Calculated properties

(110) MoZn7 surface (Fm-3m), top layer a half-occupied layer of Zn, then MoZn3 / r2SCAN / outer atoms move out from slab middle (Zn) -0.16 Å
rutile MgF2 (P42/mnm), O_F / HSE06 / transition level above valence band (+1/0) 1.29 eV / transition level below conduction band (+1/0) 8.19 eV / transition level above valence band (0/-1) 5.20 eV / transition level below conduction band (0/-1) 4.27 eV
AlN, Ca_Al–Ge_Al / HSE06 / transition level above valence band (+2/+1) 0.10 eV / transition level below conduction band (+2/+1) 5.50 eV / transition level above valence band (+1/0) 0.66 eV / transition level below conduction band (+1/0) 4.94 eV / transition level above valence band (0/-2) 5.14 eV / transition level below conduction band (0/-2) 0.46 eV
(111) rock-salt HoS surface, top layer S, then Ho / r2SCAN / work function 5.18 eV
alpha-quartz SiO2 (P3221), B_Si–N_O / PBE0 / binding energy (positive if they attract) (B_Si(0) + N_O(+1) → B_Si–N_O(+1)) 2.84 eV / binding energy (positive if they attract) (B_Si(0) + N_O(0) → B_Si–N_O(0)) 1.73 eV / binding energy (positive if they attract) (B_Si(-1) + N_O(0) → B_Si–N_O(-1)) 0.23 eV / binding energy (positive if they attract) (B_Si(-1) + N_O(-1) → B_Si–N_O(-2)) -1.77 eV
(010) BaIrIn2 surface (Cmcm), top layer Ba, then 2 In / r2SCAN / tensile surface stress averaged over directions 0.7 N/m
elpasolite Cs2NaErCl6, V_Er / r2SCAN+rVV10 with HSE06 band edges (remark: further charges may be stable; 4f levels left out) / transition level above valence band (+3/+1) 0.37 eV / transition level below conduction band (+3/+1) 6.34 eV / transition level above valence band (-2/-3) 3.53 eV / transition level below conduction band (-2/-3) 3.19 eV
Cu2GaAlO4 (P-3m1), Cu_Ga / r2SCAN with HSE06 band edges (remark: further charges may be stable) / unpaired electrons (charge 0) 2 / unpaired electrons (charge -1) 1